First-principles data

Q: What does r2SCAN+rVV10 give for the cubic NaBr(100)/tetragonal AlGaAs₂(001) [zincblende (100)] interface, fit 2?
A: The work of separation is 0.415 J m-2, the shortest distance across the interface is 3.04 Å and the interface dipole is -0.601 eV.

Task: estimate the r2SCAN+rVV10 with HSE06 band edges result for a tetragonal MoO₂(001)/tetragonal ZrO₂(001) stack (remark: this method failed a lab check: a barrier's change between two metals on one substrate).
Answer: electron barrier height 2.30 eV and hole barrier height 3.39 eV

Q: What does r2SCAN+rVV10 give for the trigonal MgBr₂(0001)/trigonal Ba₅Ta₄O₁₅(0001) interface?
A: The work of separation is 0.248 J m-2, the shortest distance across the interface is 3.44 Å and the interface dipole is 0.180 eV.

Q: What does r2SCAN meta-GGA give for Ca2HfSnO6 (P21/c)?
A: The shear modulus is 96 GPa and the elastic modulus is 242 GPa.

Task: estimate the r2SCAN+rVV10 with HSE06 band edges result for the cubic CsF(100)/cubic SrS(100) heterointerface.
Answer: VBO (CsF relative to SrS) -3.91 eV and CBO (CsF relative to SrS) 0.0180 eV

Q: What does HSE06 + spin-orbit coupling give for an In₀.₅Ga₀.₅As₀.₉₃₇₅Sb₀.₀₆₂₅/AlAs₀.₅₆₂₅Sb₀.₄₃₇₅ heterostructure on a (001) InP substrate?
A: The CBO (AlAs₀.₅₆₂₅Sb₀.₄₃₇₅ relative to In₀.₅Ga₀.₅As₀.₉₃₇₅Sb₀.₀₆₂₅) is 0.821 eV, the VBO (In₀.₅Ga₀.₅As₀.₉₃₇₅Sb₀.₀₆₂₅ relative to AlAs₀.₅₆₂₅Sb₀.₄₃₇₅) is 0.169 eV, the calculated energy gap of In₀.₅Ga₀.₅As₀.₉₃₇₅Sb₀.₀₆₂₅ is 0.562 eV and the calculated energy gap of AlAs₀.₅₆₂₅Sb₀.₄₃₇₅ is 1.55 eV.

Task: estimate the r2SCAN+rVV10 with HSE06 band edges result for the hexagonal MgTe(112̄0)/hexagonal ZnO(112̄0) heterointerface.
Answer: VBO (MgTe relative to ZnO) 1.58 eV and CBO (MgTe relative to ZnO) 2.17 eV

Q: What does r2SCAN+rVV10 with HSE06 band edges give for the rhombohedral CdCl₂(0001)/monoclinic AlGa₃N₄(010) [wurtzite (11-20)] heterointerface?
A: The VBO (CdCl₂ relative to AlGa₃N₄) is -2.32 eV and the CBO (CdCl₂ relative to AlGa₃N₄) is -1.19 eV.

Task: estimate the r2SCAN with HSE06 band edges result for Pb on InGaAs₂(110) (remark: this method failed a lab check: a barrier's change between two contacts on one III–V crystal; this method failed a lab check: a barrier's change between two nitrides or other such compounds on Si or Ge).
Answer: electron barrier height 0.184 eV and hole barrier height 0.335 eV

Task: estimate the r2SCAN meta-GGA result for MgTi2O4 (P41212).
Answer: net magnetization 0.0 μB/atom

Q: What does r2SCAN+rVV10 give for the cubic CaS(100)/tetragonal Bi₂OS₂(001) interface?
A: The work of separation is 0.865 J m-2, the shortest distance across the interface is 2.92 Å and the interface dipole is -0.646 eV.

Q: What does r2SCAN+rVV10 give for the cubic AgCl(110)/orthorhombic GdScO₃(100) interface?
A: The work of separation is 1.26 J m-2, the shortest distance across the interface is 2.12 Å and the interface dipole is 0.354 eV.

Q: What does r2SCAN+rVV10 with HSE06 band edges give for a cubic ScAl₃(111)/cubic BaF₂(111) stack (remark: this method failed a lab check: a barrier's change between two metals on one substrate)?
A: The electron barrier height is 2.26 eV and the hole barrier height is 6.57 eV.

Task: estimate the r2SCAN+rVV10 result for the cubic CuAu₃(111)/hexagonal MoS₂(0001) interface.
Answer: shortest distance across the interface 2.60 Å and interface dipole 0.470 eV

Q: What does r2SCAN meta-GGA give for Sc₃MgO (#221)?
A: The K0 is 90 GPa.

Q: What does r2SCAN meta-GGA give for Ca₄Hf₃GeO₁₂ (#2)?
A: The net magnetization is 0.0 μB/atom.